DFT results

Calculations on the reaction O-Fe(iPr-amd)* + H2O → O-Fe(OH)* + HiPr-amd (co-reactant's ligand exchange; following O-H* + Fe(iPr-amd)2 → O-Fe(iPr-amd)* + HiPr-amd; the grafted Fe is bonded to one O and one OH of the surface; iPr-amd = N,N'-diisopropylacetamidinato) on α-cristobalite SiO2(101) surface with a single-silanol density of 4.9 nm⁻² (surface cell area 1.63 nm²) with RPBE//r2SCAN+rVV10 (remark: not checked against measurements) yield an energy of adsorption before reaction, with negative values for bound states of -0.41 eV, an energy of reaction between isolated reactants and isolated products of -0.25 eV, a ΔE_rxn from the separated reactants to the separated products, at the most favourable site found of -0.50 eV, a reaction energy ΔE, separated reactants → adsorbed products (before desorption) of -0.76 eV and a ΔE_des of the gaseous product of 0.50 eV. With ωB97M-V/SMD//B3LYP-D4, we obtain for Si-O hydrolysis of Si(OH)3-OTi(OH)3 (Ti silicate cluster) aided by H3PO4(aq) (3 extra explicit H2O, [etchant] = 1 M, associative pathway) (remark: this method missed its lab check; the change with temperature is unreliable; the metal has fewer neighbors than in many solids, so may react far more easily than its film; the metal may hold too few waters; forms with a further bridge, which can be much lower, were left out) an activation free energy at 80 °C (largest rise from the reactants or any earlier minimum) of 81.5 kJ/mol, a decadic logarithm of the Eyring–Polanyi rate per bond in s⁻¹ at 80 °C with etchant at 1 mol dm⁻³ of 0.8, an activation free energy at 160 °C (largest rise from the reactants or any earlier minimum) of 83.7 kJ/mol and a decadic logarithm of the Eyring–Polanyi rate per bond in s⁻¹ at 160 °C with etchant at 1 mol dm⁻³ of 2.9. Calculations on (Ca, Nb)-codoped w-GaN with Ca on 25% and Nb on 12.5% of cation sites (zero pressure, one Ga30Ca12Nb6N48 SQS, single-domain state) with DFT (PBEsol) (remark: the same calculation in r2SCAN+rVV10 missed its lab check) yield a d31 of -4.4 pm/V and a d15 of -8.4 pm/V. With DD-PBE0, we obtain for interstitial H in amorphous Ga-Zn oxide (Ga:Zn = 1:5) (mean over samples) (remark: a learned potential made the glass; not checked against measurements) a (+1/-1) transition level below the conduction band minimum (most stable site for each charge state, hydride only for charge -1) of -0.14 eV. Calculations on nickel diffusion by exchange with a vacancy in orthorhombic TiSi2 [Cmcm, No. 63] (Ti-site substitution plus Ti vacancy, a < c < b cell convention) with optB86b-vdW on r2SCAN geometries (remark: the same calculation in r2SCAN missed its lab check) yield an activation energy for diffusion with a frozen-in vacancy concentration of 3.54 eV. With r2SCAN meta-GGA, we obtain for sulfur at the oxygen position complexed with a gallium vacancy in monoclinic Ga2O3 (with the Ga site 4-coordinated by O (⟨d⟩ = 1.84 Å) and the O site 3-coordinated by Ga (⟨d⟩ = 1.87 Å), net spin moment 0 μ_B at q = +3, 1 μ_B at q = +2) (remark: it has rearranged away from the named sites; the same atoms are lower as another defect; one charge is never the lowest (negative U); one vibration describes it poorly; from an extrapolated curve; such values missed their lab check) a HR factor, q = +2, starting at the q = +3 geometry of 74. Calculations on antimony at the niobium position in trigonal Nb2N [P-31m, No. 162] (chemical potentials bounded by the elemental phases or spontaneous vacancy formation, competing compounds not considered) with RPBE on r2SCAN geometries (remark: not checked against measurements) yield a dissolution energy of Sb from bulk Sb (Nb-rich) of 3.68 eV and a dissolution energy of Sb from bulk Sb (N-rich) of 2.47 eV. With PBEsol ΔSCF on r2SCAN+rVV10 geometries, we obtain for a surface As atom (bonded to 3 In, and to Ti of the adsorbate; 0.4 Å below the adsorbate-free surface's top heavy atom) beside the adsorbed product of the step TiCl4 → TiCl3* + Cl* on bare InAs(110) (coverage 0.64 per nm²) (remark: its lab check passed, but had no case like this; the product may have lower forms) an As 3d5/2 core-level shift with respect to the substrate line of 0.24 eV.